The (100) surface of lautite (CuAsS) in Pnma (16.9 Å film) was studied in r2SCAN, where its valence band maximum below the vacuum level equals 4.39 eV.
A (001)-oriented surface of SnGeO4 in P-42_1m (6.1 Å thick film) was studied in PBEsol, where its valence band maximum below the vacuum level equals 7.89 eV.
Within PBE, a (010)-oriented surface of fergusonite TaLuO4 in C2/c (16.3 Å thick film) is found to have a valence band maximum below the vacuum level of 7.16 eV.
A (110)-oriented surface of Ge in Ia-3 (slab thickness 4.9 Å, H-passivated) was studied in PBE, where its valence band maximum below the vacuum level equals 4.89 eV.